First-principles data

At the r²SCAN level, B substituting for Si at the C54-TiSi2(010)/Si(001) interface (at a coverage of 0.67 × 10¹⁴ atoms cm⁻²) (remark: another sort of site lies lower; an idealized interface; this method failed its lab check) shows a ΔΦ_Bn (doped − undoped) of 0.11 eV.